{"compound": "InGaZnO₄ with an amorphous structure", "system": "Zn atom (bonded to 5 O; 3.63 Å from the defect) at an O vacancy holding one H (charge +1; as H on metal; the missing O was bonded to 3 In and 1 Ga; nearest metals In at 2.1 Å, In at 2.2 Å, Ga at 2.3 Å, In at 2.3 Å and Ga at 3.3 Å)", "method": "LAK on r²SCAN geometries", "remark": "such values missed their lab check; a learned potential made the glass; the sign means little, as η is near 1", "⁶⁷Zn C_Q [MHz]": -21.7}